1. Ta<sub>4</sub>N<sub>5</sub> in I4/m, no. 87, point defect Rh<sub>Ta</sub>, chemical-potential range limited by precipitation of the pure elements or by vacancies forming spontaneously, without other compounds as competing phases: optB86b-vdW on r2SCAN geometries (remark: not checked against measurements) solution energy (Ta-rich, Rh from bulk Rh) 4.78 eV, solution energy (N-rich, Rh from bulk Rh) 2.22 eV
2. Zn_3 cluster adsorbed on Cu(111), lowest-lying isomer found, unreacted with the support: r2SCAN+rVV10 (remark: this method missed its lab check) binding energy per atom against isolated adatoms (positive if bound) 0.09 eV, energy to detach one atom as an isolated adatom 0.27 eV, energy per atom relative to the bulk metal 0.08 eV, binding energy per atom against free atoms (positive if bound) 1.61 eV
3. zincblende Si<sub>0.5</sub>Ge<sub>0.5</sub> in F-43m, no. 216, (B<sub>Ge</sub> + F<sub>i</sub>) complex, an ordered alloy, charge -1, spin 1/2, about Cs symmetry, nucleus: Si with 4 Ge at 2.38 to 2.40 Å, 5.54 Å from the atom with the most spin, mean of 2 alike: PBEsol on HSE06 geometries (remark: this charge is never the stable one; probably depends on the cell's size) net spin on the atom (in its Voronoi cell) 0.020 electrons
4. Mo(110) (clean), band of the up-and-down vibration of H bonded to three Mo (mixed with the in-plane vibration of H bonded to three Mo; one mode per cell) at the reacting site after the step SiHMe3 → SiMe3* + H*, slab model with a cell area of 1.1 nm²: r2SCAN+rVV10 (remark: not checked against measurements; the product may have lower forms) infrared intensity (per cell, field normal to the surface) 0.3 km/mol
5. zinc telluride, point defect Ir<sub>Zn</sub>: r2SCAN+rVV10 Bader charge of the Ir atom (defect charge +2) -0.23 e, Bader charge of the Ir atom (defect charge -1) -0.36 e, Bader charge of the Ir atom (defect charge -2) -0.59 e
6. nitrogen substituting for oxygen together with added hydrogen near the amorphous Al<sub>2</sub>O<sub>3</sub>/amorphous In<sub>3</sub>GaZn<sub>2</sub>O<sub>8</sub> interface, at a depth of 0.1 Å in amorphous In<sub>3</sub>GaZn<sub>2</sub>O<sub>8</sub> from interface 1: DFT-HSE06 (remark: one site in one model; the passivant doesn't stay bonded at the defect) net spin moment (charge state +3) 1 μB, largest Hirshfeld spin of one atom, on N (charge state +3) 0.62 μB
7. alpha-alumina, (Y<sub>Al</sub> + Zn<sub>Al</sub>) complex, lowest-energy configuration for each charge state: DD-r2SCAN (remark: the supercell may bias an open shell's anisotropy; not checked against measurements) slope of the formation energy with tensile biaxial strain in the (001) plane (charge +1, Fermi level at the valence band top) -571 meV/%, slope of the formation energy with tensile strain under uniaxial stress along [100] (charge +1, Fermi level at the valence band top, minimum over orientations) -244 meV/%, slope of the formation energy with tensile strain under uniaxial stress along [100] (charge +1, Fermi level at the valence band top, maximum over orientations) -165 meV/%
8. amorphous In-Zn oxide (In:Zn = 1:3), O atom (bonded to 2 In and 2 Zn; 2.19 Å from the defect) at an O vacancy (charge +2; the missing O was bonded to 1 In and 4 Zn; nearest metals Zn at 2.0 Å, Zn at 2.1 Å, Zn at 2.3 Å, In at 2.4 Å and Zn at 3.0 Å): HSE06 on r2SCAN geometries (remark: such values missed their lab check; a learned potential made the glass; includes a lasting rearrangement of the glass) quadrupole coupling C_Q of ¹⁷O 1.52 MHz
9. polar orthorhombic hafnium oxide in Pca2<sub>1</sub>, no. 29, (Ti<sub>Hf</sub> + V<sub>O</sub>) complex, charge -1, spin 1/2, on the O site with 4 Hf at a mean 2.18 Å, about C1 symmetry, nucleus: Ti with 6 O at 1.99 to 2.56 Å, part of the defect and with the most spin: DFT-HSE06 (remark: not checked against measurements; the electron may be partly the host's own) quadrupole coupling eQVzz/h of ⁴⁷Ti 40.7 MHz, field-gradient asymmetry η 0.47
10. zinc oxide, (Cu<sub>Zn</sub> + S<sub>O</sub>) complex, charge +2, spin 1/2, about C1 symmetry, nucleus: O with 1 Cu at 1.82 Å and 3 Zn at 1.97 to 2.03 Å, 1.82 Å from the atom with the most spin, mean of 2 alike: DFT-HSE06 net p spin on the atom (in its PAW sphere) 0.069 electrons
11. HfF<sub>4</sub>(100), reaction Hf(OH)2* + F* + H2O(g) → Hf(OH)3* + HF(g) at a top Hf atom (originally bonded to 6 F), in-plane supercell area: 1.52 nm2: ωB97M-V//r2SCAN+rVV10 (remark: not checked against measurements) reaction energy of the ligand's uptake 0.29 eV
12. 2-atom Co cluster on bare CoSi2(111), ending in a Si-Co-Si trilayer, lowest-lying isomer found, unreacted with the support: r2SCAN+rVV10 (remark: this method missed its lab check; the flat form isn't level; the reference is hcp Co, though this method puts fcc lower) energy per atom relative to the bulk metal 0.19 eV
13. Si(111), with one H on each top Si atom, etch step (*Si)3Si• + C2F6(g) → (*Si)3SiF + CF3(CF2)(g) (the dangling bond taking F from C2F6), 1.15 nm² cell: HSE06-D3(BJ)//r2SCAN+rVV10 (remark: this method missed its lab check on barriers; semilocal DFT tends to lower or remove radicals' barriers) activation barrier (from the adsorbed state) 1.34 eV, transition-state energy (relative to the separated reactants) 1.18 eV, reverse barrier (from the adsorbed products) 1.74 eV, overall barrier (largest rise from any state to a later one, desorption included) 1.34 eV
14. Rh(CH<sub>2</sub>CHCH<sub>2</sub>)(CO)<sub>2</sub>* scission to Rh(CH<sub>2</sub>CCH<sub>2</sub>)(CO)<sub>2</sub>* + H* on Si-terminated RhSi (011) (MnP structure type, axis convention b < a < c) precovered by 7.6 I nm⁻², periodic surface cell of 1.58 square nanometres: harmonic transition-state theory on rev-vdW-DF2 (remark: this method missed its lab check on clean surfaces' barriers; may be too fast, as any rise to the separated fragments isn't counted) log10 of the reaction probability per collision from the gas (300 °C, if the layer doesn't block it) -24.3
15. amorphous ternary oxide containing indium and gallium in a mole ratio of 1 to 1, O atom (bonded to 1 In and 2 Ga at 1.82 to 2.08 Å), undefected host, quenched structure no. 8: DFT-r2SCAN (remark: such values missed their lab check; a learned potential made the glass) quadrupole coupling C_Q of ¹⁷O 5.00 MHz, field-gradient asymmetry η 0.32
16. amorphous ternary oxide containing indium and gallium in a mole ratio of 3 to 1, O atom (bonded to 2 In and 1 Ga; 3.00 Å from the defect) at an O vacancy (charge 0; the missing O was bonded to 2 In and 1 Ga; nearest metals In at 1.6 Å, Ga at 1.6 Å, In at 2.3 Å, In at 3.2 Å and Ga at 3.5 Å): DFT-r2SCAN (remark: such values missed their lab check; a learned potential made the glass) quadrupole coupling C_Q of ¹⁷O 4.93 MHz, field-gradient asymmetry η 0.50
17. gaseous W(OMe)3, name: trimethoxotungsten: binary-encounter-Bethe (BEB) theory on G0W0 levels//ωB97X-D3(BJ) (remark: not checked against measurements) peak total electron-impact ionization cross section 21.8 Å², electron energy at the peak of the ionization cross section 74 eV
18. second activated complex formed as water breaks the Si–Ge bond of Si(GeH<sub>3</sub>)<sub>3</sub>-GeH<sub>3</sub> (a cluster mimicking SiGe) with the help of H<sub>3</sub>PO<sub>4</sub> in an aqueous medium, 3 further explicit waters, etchant at 1 mol/L, direct path with no adduct; at this point: 2 H transfers: ωB97M-V/SMD//B3LYP-D4 intrinsic atomic orbital charge on the central Si 0.57 e, intrinsic atomic orbital charge on the leaving Ge -0.18 e
19. AlSb in F-43m, in shear on (111) along [1-10], other stresses relaxed: DFT-r2SCAN (remark: this method missed its lab check) ideal shear strength (first peak of the true stress) 5.16 GPa, ratio of the ideal strength to the shear modulus 0.192
20. α-quartz SiO2 in P3221, Sn on Si's site next to Zr on Si's site, charge +1, spin 1/2, about C1 symmetry, nucleus: Zr with 6 O at 1.89 to 2.74 Å, part of the defect, 2.33 Å from the atom with the most spin: r2SCAN on HSE06 geometries quadrupole coupling eQVzz/h of ⁹¹Zr -69.1 MHz, net spin on the atom (in its Voronoi cell) -0.013 electrons
21. In-Ga-Zn oxide (amorphous, 3:1:1 metal atomic ratio), O atom (bonded to 1 In, 1 Ga and 2 Zn; 3.14 Å from the defect) at interstitial H (charge -1; as H on metal; nearest metals Zn at 1.6 Å, Ga at 1.8 Å, In at 3.1 Å, In at 3.3 Å and In at 3.3 Å): HSE06 on r2SCAN geometries (remark: such values missed their lab check; a learned potential made the glass; usually not the lowest form at this charge) quadrupole coupling C_Q of ¹⁷O -2.49 MHz
22. transition state for the gas-phase ligand-exchange reaction WO2Cl2 + SiH2Cl2 → WH(O)2Cl + SiHCl3, singlet path: ωB97X-D3(BJ) Si-Cl distance (forming bond) 2.34 Å, Si-Cl Mayer bond order (forming bond) 0.65
23. reaction CoCp(CO)2* → CoCp(CO)* + CO* on Co/Si-terminated CoSi(100) precovered with 6.4 Cl per nm², periodic surface cell of 1.56 square nanometres: harmonic transition-state theory on rev-vdW-DF2 (remark: this method missed its lab check on clean surfaces' barriers; the surface itself rearranges; the layer rearranges into a higher form than its reference, and a lower one may exist; the barrier may be too high, as the path starts above the reactants' lowest state; may be too fast, as any rise to the separated fragments isn't counted) log10 of the forward rate constant in s⁻¹ (200 °C) 2.6, log10 of the forward rate constant in s⁻¹ (300 °C) 4.4, log10 of the forward rate constant in s⁻¹ (400 °C) 5.7
24. H adsorbed on clean cubic TaN(100), coverage 20.8 nm⁻², removal of one surface atom as Ta(g), in-plane supercell area: 0.77 nm2: rev-vdW-DF2//r2SCAN+rVV10 (remark: not checked against measurements; a rebuilt layer, which a real surface needn't reach; an upper bound; r2SCAN+rVV10's magnetism here may be an artefact; the slab may be too thin; the starting surface has a lower form) removal energy (at the easiest site found, with any ligands taken from the surface) 11.02 eV